Calculated properties

ordered AlP$_{0.6}$As$_{0.4}$ [I$\bar{4}$m2]
functional: SOGGA
remark: doubtful
electron effective mass: 0.35 m_e

AsIn$_{3}$P$_{2}$ [Pmn2$_{1}$]
functional: LMBJ
electron effective mass: 0.09 m_e

TlAsTe2 [R3m]
functional: r2SCAN+SOC
remark: doubtful: the gap is so narrow that the bands may be inverted
electron effective mass: 0.18 m_e

Cs2InGaH4 [Amm2]
functional: DFT-PBEsol
electron effective mass: 0.13 m_e

HfS$_{8}$Sn$_{2}$Zr [I$\bar{4}$m2]
functional: DFT-PBEsol
electron effective mass: 0.15 m_e

AlS$_{2}$Sb$_{3}$Se$_{2}$Te$_{2}$ [Cm]
functional: TASK
electron effective mass: 0.38 m_e

Hg$_{2}$Mg$_{3}$S$_{6}$Zn [P3m1]
functional: DFT-r2SCAN
electron effective mass: 0.19 m_e

BiCa$_{2}$Cs$_{2}$Sb [P4mm]
functional: DFT-r2SCAN
electron effective mass: 0.22 m_e

KScS2 [P-3m1]
functional: BEEF-vdW
electron effective mass: 0.97 m_e

CdCl$_{6}$In$_{2}$Pb [R3]
functional: DFT-PBEsol
electron effective mass: 0.47 m_e

KScTe$_{2}$ [R3m]
functional: mBEEF
electron effective mass: 0.94 m_e

BaKO$_{6}$WY [F$\bar{4}$3m]
functional: DFT-PBEsol
remark: doubtful
electron effective mass: 0.62 m_e

CoSiV [F$\bar{4}$3m]
functional: DFT-PBEsol
electron effective mass: 0.33 m_e

Cd6Te3S2Se [Cm]
functional: DFT-r2SCAN
electron effective mass: 0.11 m_e

F$_{3}$K$_{2}$Na [I4/mmm]
functional: DFT (LDA)
electron effective mass: 0.53 m_e

AgGaS$_{3}$Zn [Cm]
functional: DFT-r2SCAN
electron effective mass: 0.19 m_e

BeTe$_{2}$Zn [Pmc2$_{1}$]
functional: WC
electron effective mass: 0.32 m_e

Be$_{2}$Hg$_{2}$SSe$_{3}$ [Pm]
functional: optPBE-vdW
electron effective mass: 0.11 m_e

Mg$_{2}$PRb$_{2}$Sb [P4mm]
functional: DFT-r2SCAN
electron effective mass: 0.21 m_e

Cl$_{2}$CsI$_{2}$KPd [P2/m]
functional: DFT-r2SCAN
remark: doubtful
electron effective mass: 0.58 m_e

SScSe$_{3}$TlZn [P1]
functional: DFT (LDA)
electron effective mass: 0.44 m_e

NaAlGeO4 [I-4]
functional: DFT-PBEsol
electron effective mass: 0.44 m_e

GeMg$_{2}$P$_{4}$Si [I$\bar{4}$]
functional: DFT-PBEsol
electron effective mass: 0.40 m_e

BeZn5S3Te3 [P3m1]
functional: DFT-PBEsol
remark: doubtful: the gap is so narrow that the bands may be inverted
electron effective mass: 0.14 m_e

CsKCd2Cl4Br2 [I4/mmm]
functional: rev-vdW-DF2
electron effective mass: 0.21 m_e

Ba$_{2}$Br$_{6}$Ca [R$\bar{3}$m]
functional: DFT (LDA)
electron effective mass: 0.80 m_e

GaAl4N5 [Imm2]
functional: DFT-PBEsol
remark: doubtful
electron effective mass: 0.37 m_e

magnesium fluorotitanate [Fm$\bar{3}$m]
functional: HLE17
remark: doubtful
electron effective mass: 8.57 m_e

K$_{3}$Na$_{4}$RbS$_{4}$ [I4mm]
functional: DFT-PBEsol
electron effective mass: 0.29 m_e

CsAcSeTe [R3m]
functional: DFT-r2SCAN
electron effective mass: 0.52 m_e

tetragonal Rb2NaAsBr2Cl4 [#139]
functional: r2SCAN+rVV10
electron effective mass: 0.52 m_e

LaMg$_{2}$NbO$_{6}$ [I4/m]
functional: TASK
remark: doubtful
electron effective mass: 0.97 m_e